Simulation summary

the Ga_As substitutional defect near the Al2O3/In0.5Ga0.5As(001) interface (cation-terminated In0.5Ga0.5As face) (in the In0.5Ga0.5As slab, 4.7 Å away from its lower cation-terminated (001) boundary with Al2O3 (interface no. 2), bonded neighbours 2 Ga and 2 In) was studied in HISS (remark: one site in one model; one charge is only metastable; the same calculation in HSE06 missed its lab check), where its (-1/-2) charge transition level above the VBM of In0.5Ga0.5As equals 0.88 eV.
Rh at the Zr position (Rh_Zr) in baddeleyite (ZrO2) (charge +1, spin 1, about C1 symmetry, nucleus: O with 1 Rh at 1.82 Å and 2 Zr at 2.37 to 2.43 Å, 1.82 Å from the atom with the most spin) was studied in HSE06, where its principal component of A(¹⁷O) with the smallest absolute value equals -18.3 MHz, its ¹⁷O HFC principal value Aii (second largest in magnitude) equals 22.1 MHz, its ¹⁷O A-tensor eigenvalue of largest magnitude equals -65.0 MHz and its core correction A1c to the ¹⁷O Fermi-contact hyperfine coupling equals 36.5 MHz.
Within r2SCAN, GaP (F-43m) with Sn on 6.25% of the Ga sites (1.5×10²¹ cm⁻³) (periodic array of neutral dopants, at the undoped r2SCAN lattice, no spin-orbit coupling) (remark: the same calculation in HSE06 missed its lab check) is found to have a calculated Eg(charged) − Eg(neutral) for the undoped host with as many extra electrons in jellium of -0.019 eV.
Sc migration by the vacancy mechanism in CuAl2 [I4/mcm] (on Al's site, paired with a vacancy of Al, rich limits set by the pure elements or spontaneous vacancies, ignoring other compounds) was studied in r2SCAN (remark: this method missed its lab check; an upper bound; diffusion in real samples may be far faster), where its diffusion activation energy at the equilibrium vacancy concentration under Cu-rich conditions equals 1.66 eV and its diffusion activation energy at the equilibrium vacancy concentration under Al-rich conditions equals 1.90 eV.